Simulation summary

Y-Hf-Pd compound Y3HfPd12 (P4/mmm, #123) by r²SCAN → states at Fermi level with spin-orbit coupling 0.26 per eV per atom
Mn3Hf3Ge2Si (P-62m, #189) by r²SCAN → states at Fermi level with spin-orbit coupling 0.37 per eV per atom